First-principles data

trigonal ScMgAu2Al2 (space group P-3m1) by r²SCAN → imaginary part of the interband dielectric function at 0.5 eV 55, imaginary part of the interband dielectric function at 0.75 eV 29, imaginary part of the interband dielectric function at 1 eV 15, imaginary part of the interband dielectric function at 1.25 eV 13, imaginary part of the interband dielectric function at 1.5 eV 17, imaginary part of the interband dielectric function at 2 eV 16
tetragonal Tl2MnGeSe4 (space group I-42m) by r²SCAN+rVV10 → m*_DOS (electrons) 0.41 mₑ, effective conduction band density of states (300 K) 6.5e+18 cm^-3, energy of the next same-spin conduction band above the lowest conduction band 1.13 eV, m_h* 0.78 mₑ, valence-band density-of-states effective mass 1.1 mₑ, N_v at 300 K 3e+19 cm^-3
Y2Ni3ZnSi4 (space group P-4m2) by r²SCAN → electric field gradient V_zz at Y 3.94 ×10²¹ V/m², Y-site field-gradient asymmetry parameter 0.31, electric field gradient V_zz at Zn -1.67 ×10²¹ V/m², Zn-site field-gradient asymmetry parameter 0.00, magnitude of C_Q(Zn) 4.91 MHz, Zn NQR frequency ν_NQR (highest line) 1.47 MHz
tetragonal BaEu2PdO5 (space group P4/mbm), Eu-151 Mossbauer data by r²SCAN → europium isomer shift referenced to EuF3 0.1 mm/s
In2SnI2Cl2 (space group Immm) by r²SCAN+rVV10 → calculated lowest direct bandgap including spin-orbit interaction 1.60 eV
rhombohedral Sr2Ir3Sn (space group R-3m) by r²SCAN → unscreened free-carrier plasma energy ħω_p 3.59 eV, minimum principal-axis bare plasma energy ħω_p,min 3.36 eV, lowest bulk plasmon energy 12.60 eV, −ε′/ε″ (633 nm) 0.70, solar energy absorption of an opaque layer 35 %, luminous transmittance of a 10 nm thick film 29 %
tetragonal CuMnIO6 (space group P42nm) by HSE06 → calculated band gap E_g 1.7 eV
ZnMo2O4 (space group Fd-3m) by r²SCAN+U → B/G 4.04, longitudinal wave velocity 5.96 km s⁻¹, transverse elastic wave velocity v_t 2.57 km s⁻¹, Debye velocity 2.91 km s⁻¹, characteristic Debye temperature Θ 378 K, amorphous limit of the lattice thermal conductivity 1.2 W/m·K
orthorhombic Y7Co2S2 (space group Imm2) by r²SCAN → average Y Bader charge 1.21 e, average Co Bader charge -2.57 e, average S Bader charge -1.65 e
tetragonal MgNi2Al2 (space group P4/mbm) by r²SCAN → average atomic basin volume of magnesium from Bader analysis 6.0 Å³, average atomic basin volume of nickel from Bader analysis 22.1 Å³, average atomic basin volume of aluminum from Bader analysis 8.6 Å³
Cs3Nb2S11 (space group P21/c) by r²SCAN+rVV10 → compression modulus 18 GPa
orthorhombic RbP5 (space group Pmc21) by r²SCAN+rVV10 → conduction-band effective mass along c 0.51 mₑ, electron effective mass along a 1.5 mₑ, electron effective mass along the b axis 2.2 mₑ